First-principles data

Q: What does PBEsol give for CaPb2SnTe4 [P4/mmm]?
A: The E_form is -0.66 eV/atom.

Task: estimate the SevenNet-l3i5 (machine-learned potential) result for YCo2P2 [No. 139].
Answer: E_form -1.06 eV/atom